Simulation summary

[DFT-r2SCAN] orthorhombic Al3 Ti2 Zn1(1 0 0) slab in #65, 3.8 Å thick film: surface energy σ = 1.9 J/m2
[DFT-r2SCAN] vysotskite (PdS) in P42/m, Mo substituting for Pd (site 3 of 3), 1 in 16: substitution energy = 1.0 eV
[DFT-HSE06] Li12Cu3Se2Br13 in P1, close pair (remark: doubtful): calculated max. energy gap near EF = 1.934 eV
[PBEsol+DMFT] Cu3Au-type TiPt3, Zr substitutional on Pt, 8.33% Zr-doped: highest long-lived on-site d-electron moment in the paramagnetic (PM) phase = 0.196 Bohr magnetons, highest instantaneous on-site magnetic moment of the d electrons = 1.584 Bohr magnetons
[TM] diamond cubic Sn, substitutional Na impurity, 1/32 substitution (remark: doubtful: it includes the strain energy of another functional's geometry): substitution energy = 1.5 eV
[DFT (LDA)] monoclinic Cd1 Cu2 Ge1 S3 Se1(0 1 0) slab in #8, 7.8 Å thick film (remark: doubtful: it includes the strain energy of another functional's geometry): surface energy σ = 0.7 J/m2
[DFT-HSE06] BeHgS2 in I-42d, (110) surface, 3.8 Å film: valence band maximum below the vacuum level = 7.1 eV
[r²SCAN+rVV10] rhombohedral Fe1 La2 Li1 O6 in #148, Zn substitutional on Fe, 1/4 substitution (remark: not the ground state): total spin magnetic moment of the cell = 12 Bohr magnetons, maximum local spin moment = 2.434 Bohr magnetons
[HSEsol] ZrPd6Sb in P4/mmm: calculated electronic band gap = 0.0 eV
[DFT-r2SCAN] orthorhombic Ga2 Mg3 Rh1(0 0 1) slab in #71, 7.7 Å thick film: surface energy σ = 0.8 J/m2
[DFT-HSE06] Ca2AlSi in Amm2, (010) surface, 11.1 Å film (remark: doubtful: it includes the strain energy of another functional's geometry): surface energy σ = 0.9 J/m2
[LDA+U] Hf2FePtSb2 in I-42d, (110) surface, 8.8 Å film (remark: doubtful: it includes the strain energy of another functional's geometry): surface energy σ = 1.9 J/m2
[optB88-vdW] C15 TaV2 in #227, Mn substitutional on Ta, 1/8 substitution (remark: doubtful: the run may have ended in a false, metastable or unconverged electronic or spin state): near-Fermi-level density of states (DOS, window half-width ≈ 0.4 eV) = 1.244 states/eV per atom, total spin magnetic moment of the cell = 0.000 Bohr magnetons, maximum local spin moment = 0.004 Bohr magnetons
[BEEF-vdW] monoclinic As1 Hg1 Sb1 Sn3 in #11: near-Fermi-level density of states (DOS, window half-width ≈ 0.4 eV) = 0.475 states/eV per atom
[DFT-HSE06] trigonal Ag2 Cr1 O2(10-10) slab in #164, 7.6 Å thick film (remark: doubtful: it includes the strain energy of another functional's geometry): surface energy σ = 1.0 J/m2
[DFT (LDA)] orthorhombic ordered Ga0.4Al0.6N in #44, Ge substitutional on Ga, 1/10 substitution (remark: doubtful: it includes the strain energy of another functional's geometry): substitution energy = 2.2 eV
[DFT-PBEsol] triclinic Ca4 Ge1 Se2 Te3 in #1: calculated electronic band gap = 1.6 eV
[sX-LDA] Zn4HfSnO8 in P2/m: calculated max. energy gap near EF = 3.439 eV, calculated ε(lowest unoccupied) − ε(highest occupied) = 3.439 eV
[DFT-r2SCAN] Hg4Sn2SiGeAs8 in Amm2: ΔEf = 0.0 eV per atom
[DFT-HSE06] tetragonal Ge2 Zr3 in #127, neutral Ge vacancy, periodic cell with 30 atoms: near-Fermi-level density of states (DOS, window half-width ≈ 0.4 eV) = 0.636 states/eV per atom
[r²SCAN+rVV10] monoclinic ordered PtNi3Ge1.5Si2.5 in #6: near-Fermi-level density of states (DOS, window half-width ≈ 0.4 eV) = 0.299 states/eV per atom
[PET-OMAD-S (machine-learned potential)] monoclinic Ag2 Hg1 S1 Se1 Sn1 Te2 in #8: formation energy referenced to the Fmm2 phases of Ag2HgSnSe2Te2 and Ag2HgSnS2Te2 = -1.161 meV atom⁻¹
[PBEsol+D3(BJ)] trigonal Cl1 Cs3 F2(10-10) slab in #164, 15.2 Å thick film (remark: doubtful: it includes the strain energy of another functional's geometry): surface energy σ = 0.5 J/m2
[GAM] orthorhombic Hf1 N5 Sc4(0 1 0) slab in #71, 6.7 Å thick film (remark: doubtful: it includes the strain energy of another functional's geometry): surface energy σ = 1.1 J/m2